When a Si dangling bond (backed by one Ge, one O and one Si) with added OH near the interface of HfO2/SiO2 on Si0.75Ge0.25(001) strained to Si (0.6 Å into the Si0.75Ge0.25 from interface 1, the upper (001) face of Si0.75Ge0.25 against SiO2) is calculated with DFT (r2SCAN) (remark: one site in one model; the site was built around H, so may be tight; a lower structure may be missing; not checked against measurements), the passivation reaction energy (negative if exothermic) exchanging atoms with O2 molecules and H2 molecules (Fermi level at mid-gap of Si0.75Ge0.25) is -4.49 eV and the passivation reaction energy (negative if exothermic) from H2O, releasing 1/2 H2 (Fermi level at mid-gap of Si0.75Ge0.25) is -2.00 eV.
We ran DFT (r2SCAN) on a Si dangling bond (backed by two Si and one O) with added OH near the interface of Al2O3 on Si(001) (0.6 Å above the lower Si(001)/Al₂O₃ interface, in the Si, interface 2) (remark: one site in one model; the site was built around H, so may be tight; a lower structure may be missing; the passivant also bonds to other atoms; not checked against measurements) and found that its passivation reaction energy (negative if exothermic) exchanging atoms with O2 molecules and H2 molecules (Fermi level at mid-gap of Si) is -4.67 eV and its energy of passivation by H₂O with elimination of 1/2 H₂ (E_F midway between the Si VBM and CBM, negative if exothermic) is -2.19 eV.
When an As dangling bond (backed by one As, one Ga and one In) with added OH near the interface of Al2O3 on As-terminated In0.5Ga0.5As(001) (0.9 Å below the upper Al₂O₃/As-terminated In₀.₅Ga₀.₅As(001) interface (interface 1), in the In₀.₅Ga₀.₅As) is calculated with HISS (remark: one site in one model; the site was built around H, so may be tight; a lower structure may be missing; the passivant doesn't stay bonded at the defect; the defect moves or rebonds away from this site; not checked against measurements), the passivation reaction energy (negative if exothermic) exchanging atoms with O2 molecules and H2 molecules (Fermi level at mid-gap of In0.5Ga0.5As) is -3.68 eV and the passivation reaction energy (negative if exothermic) from H2O, releasing 1/2 H2 (Fermi level at mid-gap of In0.5Ga0.5As) is -0.93 eV.
When a Si dangling bond (backed by three Si, a centre of the Pb family) with added OH near the interface of interface between SiO₂ and Si(001) in model 3 (0.9 Å from interface 1 on the Si side) is calculated with DFT (r2SCAN) (remark: one site in one model; the site was built around H, so may be tight; a lower structure may be missing; includes a wider rearrangement of the stack; not checked against measurements), the passivation reaction energy (negative if exothermic) exchanging atoms with O2 molecules and H2 molecules (Fermi level at mid-gap of Si) is -4.80 eV and the energy of passivation by H₂O with elimination of 1/2 H₂ (E_F midway between the Si VBM and CBM, negative if exothermic) is -2.31 eV.
When a Si dangling bond (backed by two O and one Ge) with added OH near the interface of SiO2 on Ge(001) (d_int = 1.1 Å (in a-SiO₂, from interface #2)) is calculated with HISS (remark: one site in one model; the site was built around H, so may be tight; a lower structure may be missing; not checked against measurements), the passivation reaction energy (negative if exothermic) exchanging atoms with O2 molecules and H2 molecules (Fermi level at mid-gap of Ge) is -4.54 eV and the energy of passivation by H₂O with elimination of 1/2 H₂ (E_F midway between the Ge VBM and CBM, negative if exothermic) is -1.78 eV.